First-principles data

* clean TiN(100), surface Ti atom (bonded to 5 N, and to O of the adsorbate; 0.1 Å below the adsorbate-free surface's top heavy atom) beside intact adsorbed SiMe3(OEt), 0.86 nm⁻² coverage: RPBE ΔSCF on r²SCAN+rVV10 geometries (remark: its lab check passed, but had no case like this; its calibration, in a metal, may not carry over) Ti 2p3/2 BE (vs. E_F, one-point calibration to experiment) 454.91 eV
* bare C54-TiSi2(001), surface Ti atom (bonded to 7 Si, and to O of the adsorbate; 0.1 Å above the adsorbate-free surface's top heavy atom) beside intact adsorbed AlMe2(OiPr), coverage 0.64 per nm²: r²SCAN ΔSCF on r²SCAN+rVV10 geometries (remark: its lab check passed, but had no case like this; the thin slab distorts; the surface is metastable, as it has a lower form; its calibration, in a metal, may not carry over; a bond of the surface opens) Ti 2p3/2 BE (vs. E_F, one-point calibration to experiment) 454.17 eV